Calculated properties

crystal & space group & case & method & remark & result \\
\hline
magnesium aluminum oxide spinel & Fd-3m, no. 227 & potassium-on-aluminum substitution (KAl) & r2SCAN with HSE06 band edges + a polaron self-interaction correction & such peaks were too low in GaN & emission peak if radiative (electron capture at charge -1) 3.15 eV \\
HF-driven Si-O bond rupture in SiF-O at a corner of the triangular prism Si6O9, along the edge between its two triangles, with H on the other corners, in water (cluster model of SiO2) & - & with 3 extra explicit water molecules and 1 M etchant, via an associative route & r2SCAN-D4/SMD//B3LYP-D4 & this method missed its lab check; the change with temperature is unreliable & log10 of the Eyring rate per bond in s⁻¹ (80 °C, 1 mol/L of etchant) 4.6 \\
otherwise H-covered Ge(001)-2×1 & - & reaction Ge2H6(g) → GeH3* + GeH3* (dissociative adsorption; GeH3 goes to the Ge atom and GeH3 to the Ga atom) at the two atoms of one dimer (bare Ge and bare Ga), 2.56 nm² cell & HSE06-D3(BJ)//r2SCAN+rVV10 & not checked against measurements & adsorption energy before reaction (negative if bound) -0.75 eV \\
initially bare amorphous HfO2, then modified (added HBr: 7.5 per nm²) & - & recoil ejection of Br from the surface, kick along the outward normal to the Br atom, which has no covalent bonds to the surface and lies 2.23 Å below the highest atom, 1.19 nm² cell at 0 K & r2SCAN molecular dynamics & not checked against measurements; it's an ion on the surface but leaves neutral, so this includes moving an electron; a learned potential made the glass; from the kinematics of one elastic head-on hit from behind, so not a sputtering threshold & minimum He ion energy to give the threshold recoil 28.4 eV; minimum Ne ion energy to give the threshold recoil 8.01 eV; minimum Ar ion energy to give the threshold recoil 5.80 eV; minimum Kr ion energy to give the threshold recoil 5.16 eV; minimum Xe ion energy to give the threshold recoil 5.48 eV; minimum electron energy to give the threshold recoil 162 keV \\
wurtzite aluminum nitride & P63mc, no. 186 & osmium-on-aluminum substitution (OsAl), charge -1, spin 1, about C3v symmetry, nucleus: Al with 4 N at 1.88 to 1.90 Å, 5.42 Å from the atom with the most spin, mean of 3 alike & r2SCAN on HSE06 geometries & - & quadrupole coupling eQVzz/h of ²⁷Al 2.11 MHz; net spin on the atom (in its Voronoi cell) 0.002 electrons \\
anatase (titania) & - & scandium-on-titanium substitution (ScTi), net magnetization 1 μB (q = 0), 0 μB (q = -1) & DFT (r2SCAN) & the same atoms are lower as another defect & mass-weighted displacement ΔQ between the charge states (0/-1) 2.14 amu^½ Å; largest displacement of an atom between the charge states (0/-1) 0.17 Å \\
amorphous oxide with a metal composition of In:Ga:Zn = 4:2:3 & - & O atom (bonded to 3 In; 2.94 Å from the defect) at an O vacancy holding one H (charge -1; as H on metal; the missing O was bonded to 2 In and 1 Ga; nearest metals In at 1.8 Å, In at 1.8 Å, Ga at 2.1 Å, In at 3.1 Å and Ga at 3.2 Å) & HSE06 on r2SCAN geometries & such values missed their lab check; a learned potential made the glass; it may ionize in a larger cell; metals trap two of the electrons, and in HSE06 such forms are almost never as stable as charge +1 & quadrupole coupling C_Q of ¹⁷O 5.32 MHz \\
exchange reaction MoF6(g) + In(CH3)3(g) → Mo(CH3)F5(g) + In(CH3)2F(g) & - & - & transition-state theory with Eckart tunneling on ωB97M-V//ωB97X-D3(BJ) (ωB97X-V for some structures) & not checked against measurements; the pair may be trapped as a complex & log10 of the reaction probability per collision (100 °C, high-pressure limit) -10.9; log10 of the reaction probability per collision (200 °C, high-pressure limit) -9.9; log10 of the reaction probability per collision (300 °C, high-pressure limit) -9.2; log10 of the reaction probability per collision (400 °C, high-pressure limit) -8.7 \\